DFT results

Compound	Method	Remark	ΔE$_{form}$ (ref. Ru(s), HF(g), PH$_3$(g), H$_2$(g)) [eV]
adsorbed RuH(PF$_2$) on Ru(0001)	rev-vdW-DF2	this method missed its lab check	-2.02